| crystal | symmetry | case | functional | remark | result |
|---|---|---|---|---|---|
| alpha-Al2O3 | R-3c | Ga on Al's site next to N on O's site, charge +2, spin 1/2, about C1 symmetry, nucleus: O with 1 N at 1.44 Å and 3 Al at 1.87 to 2.15 Å, 1.44 Å from the atom with the most spin | DD-PBE0 on HSE06 geometries | - | ¹⁷O isotropic hyperfine coupling constant -8.06 MHz; ¹⁷O anisotropic HFCC A_aniso (A∥ = A_iso + 2A_aniso) -14.4 MHz; electric quadrupole interaction constant eQV_zz/h of O-17 -13.4 MHz; ∫(ρ↑ − ρ↓) dV over the atom's Voronoi cell 0.061 electrons |
| freestanding (100)-oriented tetragonal Hf0.5Zr0.5O2 (P42/nmc) thin film with a thickness of 7 cation layers | - | hkl relative to a 3.6 Å × 3.6 Å × 5.2 Å cell, alternating Hf and Zr cation planes, unpassivated | r2SCAN+rVV10 | not checked against measurements; it may have no barrier to the lower form; only metastable; the k-mesh can miss a band edge | E_vac − E_CBM(bulk) averaged over both faces 2.31 eV |